2H-WSe2 (P63/mmc) with Te on 1% of the Se sites (3.2×10²⁰ cm⁻³), bulk layered crystal, periodic array of neutral dopants, at the undoped r2SCAN+rVV10 lattice, no spin-orbit coupling; TASK on r²SCAN+rVV10 geometries (remark: not checked against measurements); energy of the conduction valley at 0.25 of the way from K to H relative to the band edge (undoped host) 0.186 eV; change on doping in the energy of the conduction valley at 0.25 of the way from K to H relative to the band edge 0.006 eV; depth of the valence valley at K below the valence band edge (undoped host) 0.222 eV; change on doping in the depth of the valence valley at K below the valence band edge -0.005 eV